First-principles data

Na4Li5(BO3)3 (space group #15) was studied in r2SCAN, where its electron effective mass along b equals 0.58 mₑ, its electron effective mass m* along a direction tilted 32° from the reciprocal axis a* equals 0.60 mₑ and its effective electron mass at 32° to the c direction equals 0.66 mₑ.
Within r2SCAN, NaLi2Np3S6 (space group #12) is found to have an electron effective mass along b of 0.22 mₑ, an electron effective mass me* at 21° to [101] of 0.29 mₑ and an electron effective mass me* at 20° to [10−1] of 0.63 mₑ.